Simulation summary

[r2SCAN] LaFe2C2 (I4/mmm): net spin moment = 0.00 μB per atom
[r2SCAN] Ca4Pt3Ag (R-3m): 3d-projected local density of states at the Fermi level per eV per calcium atom = 0.15, 5d-projected local density of states at the Fermi level per eV per platinum atom = 0.090, 4d-projected local density of states at the Fermi level per eV per silver atom = 0.015
[r2SCAN+U+rVV10] V3SIBr6 (Cm): ΔH_f = -0.95 eV atom⁻¹
[r2SCAN shifted to the HSE06 gap] TlBe2PuF8 (R-3): refractive index at 589 nm (E ⊥ c) = 1.51, c-axis refractive index at 589 nm = 1.52
[r2SCAN] MoCoP2 (P63/mmc) (remark: metallic, and in good metals electrons carry most of the heat): Wiedemann–Franz electronic thermal conductivity at 300 K = 27 W/(m K), B/G = 1.70, longitudinal wave velocity = 7.54 km/s, transverse speed of sound = 4.33 km/s, Debye-averaged speed of sound = 4.81 km/s, T_Debye = 608 K, minimum lattice thermal conductivity = 1.6 W/(m K)
[r2SCAN] Sr2PdAu4Ge3 (P-4m2): width of the photon-energy range with hyperbolic dispersion = 0.00 eV, average imaginary part of the interband relative permittivity (800–2500 nm) = 26
[r2SCAN+rVV10] C7H6O4 (P-1): energy separation ΔE to the next valence band = 0.07 eV
[r2SCAN] VIr4Ga3 (I4/mmm): Weiss temperature = 39 K
[r2SCAN+rVV10] Yb(H2SO4)2(HSO4)2 (P-1): single-crystal elastic constant C44 = 10.4 GPa, single-crystal elastic constant C55 = 13.2 GPa, single-crystal elastic constant C66 = 18.4 GPa, single-crystal elastic constant C14 = -0.1 GPa, single-crystal elastic constant C15 = 2.8 GPa, single-crystal elastic constant C16 = 4.3 GPa
[r2SCAN+rVV10] AuGeF6 (P-1): T_N = 3.6 K, mean-field ordering temperature = 6.4 K, Weiss temperature = -4.1 K, width of the magnon spectrum = 3.7 meV, maximum spin-wave velocity = 2.2 km/s, slowest magnon speed = 0.64 km/s
[r2SCAN+U] CaV2O5 (Cmcm): ⟨μ_spin(V)⟩ including induced moments = 1 μB
[r2SCAN] YbAuIn2 (Cmcm): volume-normalized absorption cross section of a small nanosphere in water (400–700 nm) = 12 μm²/μm³, volume-normalized absorption cross section of a small nanosphere in water (700–1350 nm) = 5.0 μm²/μm³
[r2SCAN] Sr2AgIn4Al3 (P-4m2): nearest-neighbour In–Al distance = 2.69 Å, nearest-neighbour Ag–In distance = 2.79 Å, nearest-neighbour Sr–In distance = 3.53 Å
[r2SCAN] NbAuBi (I4/mmm): absorptive part of the interband relative permittivity at 0.5 eV = 43, absorptive part of the interband relative permittivity at 0.75 eV = 30, absorptive part of the interband relative permittivity at 1 eV = 27, absorptive part of the interband relative permittivity at 1.25 eV = 21, absorptive part of the interband relative permittivity at 1.5 eV = 19, absorptive part of the interband relative permittivity at 2 eV = 17
[r2SCAN+rVV10] Ra2AsCl (R-3m): electron effective mass m_n* (density of states) = 1.1 mₑ, electron effective density of states (Nc) at 300 K = 2.9e+19 cm^-3, energy separation between the two lowest conduction bands = 2.05 eV, hole mass = 4.6 mₑ, valence-band density-of-states effective mass = 12 mₑ, N_v at 300 K = 1.1e+21 cm^-3
[r2SCAN+rVV10] BiSb3S6 (P21/m): Bi-site V_zz = 5.86 ×10²¹ V/m², electric field gradient asymmetry η at the bismuth nucleus = 0.09, modulus of the bismuth nuclear quadrupole coupling e²Qq/h = 59.8 MHz, highest nuclear quadrupole resonance frequency of bismuth = 9.97 MHz